Calculated properties

hexagonal Mn5Co (space group P-62m, #189); MACE-MPA-0 (machine-learned potential); enthalpy of formation: -0.05 eV per atom
rhombohedral HgIrF6 (space group R-3, #148); DFT-LDA; enthalpy of formation: -1.86 eV per atom
rhombohedral Ge3Bi2Se2Te4 (space group R3m, #160); OFR2 (remark: doubtful: it includes the strain energy of another functional's geometry); enthalpy of formation: -0.13 eV per atom
cubic LiTiCoSn (space group F-43m, #216); HSE; enthalpy of formation: -0.33 eV per atom